r2SCAN+rVV10 run on (110) slab in vacuum with 16 cation layers cleaved from bulk rock-salt MgO (space group Fm-3m), adsorbate-free (remark: not checked against measurements) finished: ⟨q_Bader⟩ of cations in cation layer 7 (surface layer = 1, average of both faces) = 1.67 e, ⟨q_Bader⟩ of cations in cation layer 8 (surface layer = 1, average of both faces) = 1.67 e